Calculated properties

alpha-MnS (Fm-3m)
functional: r²SCAN
area-averaged γ of the equilibrium crystal shape (ECS): 0.44 J m-2
percentage of total facet area from the dominant form in the equilibrium morphology: 100 %
flatness of the equilibrium crystal habit: 1
degree of elongation of the equilibrium particle shape: 1
5 nm particle formation energy: -1.005 eV atom⁻¹

Bi6Hf9Te16 (P-1)
functional: r²SCAN+rVV10
area-averaged γ of the equilibrium crystal shape (ECS): 0.31 J m-2
percentage of total facet area from the dominant form in the equilibrium morphology: 58 %
flatness of the equilibrium crystal habit: 3.04
degree of elongation of the equilibrium particle shape: 1.03
Wulff crystal sphericity: 0.72
5 nm particle formation energy: -0.636 eV atom⁻¹

SrGe3 (R-3m)
functional: r²SCAN+rVV10
area-averaged γ of the equilibrium crystal shape (ECS): 0.69 J m-2
percentage of total facet area from the dominant form in the equilibrium morphology: 78 %
flatness of the equilibrium crystal habit: 1
degree of elongation of the equilibrium particle shape: 1.06
Wulff crystal sphericity: 0.88
5 nm particle formation energy: -0.264 eV atom⁻¹

Y6ZrN6F2 (R-3m)
functional: r²SCAN+rVV10
area-averaged γ of the equilibrium crystal shape (ECS): 0.66 J m-2
percentage of total facet area from the dominant form in the equilibrium morphology: 68 %
flatness of the equilibrium crystal habit: 4.53
degree of elongation of the equilibrium particle shape: 1
Wulff crystal sphericity: 0.61
5 nm particle formation energy: -2.313 eV atom⁻¹

cubic spinel ZnIn2S4, face: (1 0 0)
functional: r²SCAN+rVV10
area-averaged γ of the equilibrium crystal shape (ECS): 0.67 J m-2
flatness of the equilibrium crystal habit: 1
degree of elongation of the equilibrium particle shape: 1
Wulff crystal sphericity: 0.98
5 nm particle formation energy: -0.729 eV atom⁻¹
proportion of the equilibrium crystal habit covered by {100} faces: 7 %

Zr2Ti2N3 (C2/m)
functional: r²SCAN
area-averaged γ of the equilibrium crystal shape (ECS): 1.74 J m-2
percentage of total facet area from the dominant form in the equilibrium morphology: 67 %
flatness of the equilibrium crystal habit: 1.02
degree of elongation of the equilibrium particle shape: 1.11
Wulff crystal sphericity: 0.83
5 nm particle formation energy: -1.567 eV atom⁻¹

GaVO4 (P-1)
functional: r²SCAN
area-averaged γ of the equilibrium crystal shape (ECS): 0.62 J m-2
percentage of total facet area from the dominant form in the equilibrium morphology: 30 %
flatness of the equilibrium crystal habit: 1.35
degree of elongation of the equilibrium particle shape: 1.12
Wulff crystal sphericity: 0.87
5 nm particle formation energy: -2.269 eV atom⁻¹

SrScZn3 (R-3m)
functional: r²SCAN+rVV10
area-averaged γ of the equilibrium crystal shape (ECS): 0.74 J m-2
percentage of total facet area from the dominant form in the equilibrium morphology: 58 %
flatness of the equilibrium crystal habit: 2.79
degree of elongation of the equilibrium particle shape: 1
Wulff crystal sphericity: 0.77
5 nm particle formation energy: -0.172 eV atom⁻¹

KCaAs (P4/nmm)
functional: r²SCAN
area-averaged γ of the equilibrium crystal shape (ECS): 0.37 J m-2
percentage of total facet area from the dominant form in the equilibrium morphology: 67 %
flatness of the equilibrium crystal habit: 2.01
degree of elongation of the equilibrium particle shape: 1
Wulff crystal sphericity: 0.83
5 nm particle formation energy: -0.929 eV atom⁻¹

Ba3SiO5 (I4/mcm)
functional: r²SCAN
area-averaged γ of the equilibrium crystal shape (ECS): 0.79 J m-2
percentage of total facet area from the dominant form in the equilibrium morphology: 53 %
flatness of the equilibrium crystal habit: 1
degree of elongation of the equilibrium particle shape: 1.05
Wulff crystal sphericity: 0.93
5 nm particle formation energy: -3.050 eV atom⁻¹

Rb2SnTe3 (P-1)
functional: r²SCAN+rVV10
area-averaged γ of the equilibrium crystal shape (ECS): 0.20 J m-2
percentage of total facet area from the dominant form in the equilibrium morphology: 17 %
flatness of the equilibrium crystal habit: 1.27
degree of elongation of the equilibrium particle shape: 1.23
Wulff crystal sphericity: 0.90
5 nm particle formation energy: -0.755 eV atom⁻¹

Rb6BaBi4Hf4O18 (P2/m)
functional: r²SCAN
area-averaged γ of the equilibrium crystal shape (ECS): 0.30 J m-2
percentage of total facet area from the dominant form in the equilibrium morphology: 75 %
flatness of the equilibrium crystal habit: 6.28
degree of elongation of the equilibrium particle shape: 1
5 nm particle formation energy: -2.330 eV atom⁻¹